Calculated properties

PBEsol run on hexagonal Sc2SeTe (space group P-6m2, #187) finished: intrinsic resistivity at 300 K = 46 μΩ·cm
r²SCAN run on orthorhombic AuSiYb (space group Imm2, #44) finished: intrinsic resistivity at 300 K = 22 μΩ·cm
r²SCAN run on Co2P (space group Fm-3m) finished: intrinsic resistivity at 300 K = 5 μΩ·cm
r²SCAN run on AuCu3-type Sn3Th finished: intrinsic resistivity at 300 K = 18 μΩ·cm